Pd3Cd2 [I4/mmm]; HSE06; average volume per atom 16.7 A^3/atom
HfV3 [Fm-3m]; r2SCAN; average volume per atom 15.3 A^3/atom
Cu2In [C2/c]; PBEsol; average volume per atom 14.5 A^3/atom
Ti2IrSi5 [C222]; PET-OMat-S (machine-learned potential); average volume per atom 14.0 A^3/atom
Cs2RbAgF4 [Immm]; LDA; average volume per atom 20.7 A^3/atom
Mg2Co3Ga [R-3m], biaxial ε∥ = -2%, (0001) plane; r2SCAN; average volume per atom 13.5 A^3/atom
CsKAuBi [Ama2]; PET-OMAD-S (machine-learned potential); average volume per atom 38.4 A^3/atom
BaSrTe2O8 [R-3]; r²SCAN+D3(BJ); average volume per atom 16.7 A^3/atom